Computed values

Task: estimate the DFT-PBEsol result for TiWPd₂Si₂ (P2₁/m).
Answer: formation energy -0.61 eV per atom

Q: What does DFT-PBEsol give for Ti₂ZnN (Cmcm)?
A: The formation energy is -1.20 eV per atom.

Q: What does RPA@r²SCAN give for BeFeSi (I4mm)?
A: The formation energy is -0.31 eV per atom.

Q: What does LAK give for HfTiSi (P4/nmm) (remark: doubtful: it includes the strain energy of another functional's geometry)?
A: The formation energy is -0.71 eV per atom.

Q: What does mBEEF give for Pb₂MgSbP (Cmc2₁) (remark: doubtful: it includes the strain energy of another functional's geometry)?
A: The formation energy is -0.12 eV per atom.

Q: What does DFT (LDA) give for CuAgB₂Se₄ (I-4)?
A: The formation energy is -0.07 eV per atom.

Task: estimate the mBEEF result for K₂PbSnGeTe₄ (Cm) (remark: doubtful: it includes the strain energy of another functional's geometry).
Answer: formation energy -0.59 eV per atom

Q: What does DFT-PBEsol give for Cs₂TaSBr₅ (I4mm)?
A: The formation energy is -1.48 eV per atom.

Task: estimate the MACE-MPA-0 (machine-learned potential) result for LiBa₂Fe₂N₃ (C2/c).
Answer: formation energy -0.49 eV per atom

Q: What does DFT-PBEsol give for Cd₃Y₃RhCuZn (P-62c)?
A: The formation energy is -0.44 eV per atom.

Q: What does WC give for RbLiAgF₆ (P-31c) (remark: doubtful: it includes the strain energy of another functional's geometry)?
A: The formation energy is -1.78 eV per atom.

Task: estimate the optB88-vdW result for K₂CN₂ (C2/m).
Answer: formation energy -0.67 eV per atom

Q: What does PET-OMat-S (machine-learned potential) give for Al₅SiTe₄ (I4/m)?
A: The formation energy is -0.12 eV per atom.

Task: estimate the PET-OMat-S (machine-learned potential) result for Mn₂Pb₃Se₃Te₂ (R-3m).
Answer: formation energy -0.35 eV per atom

Q: What does MACE-MPA-0+D3(BJ) (machine-learned potential) give for YAgSeTe (R-3m)?
A: The formation energy is -1.06 eV per atom.

Q: What does SCAN give for Cs3RbF4 (Im-3m)?
A: The formation energy is -2.81 eV per atom.